phenol adsorbed on bare TiN(100), adsorbed without dissociation, 0.86/nm² by rev-vdW-DF2 → shortest bond from adsorbate O to surface Ti 2.43 Å
MoOCl4 on unpassivated C54-TiSi2(001), adsorbed without dissociation, 0.64/nm² by rev-vdW-DF2 (remark: partly dissociated, with a bond stretched by over 18%; the thin slab distorts; the surface is metastable, as it has a lower form; at best metastable, as a reacted form is lower in r2SCAN+rVV10) → shortest bond from adsorbate O to surface Ti 1.82 Å
dicobalt hexacarbonyl tert-butylacetylene adsorbed on bare anatase TiO2(101), adsorbed without dissociation, 0.52/nm² by r2SCAN+rVV10 → shortest bond from adsorbate O to surface Ti 2.60 Å, largest Δr(Co–C) upon adsorption -0.047 Å, largest Co-Co bond length change upon adsorption 0.022 Å, largest Δr(C–O) upon adsorption 0.010 Å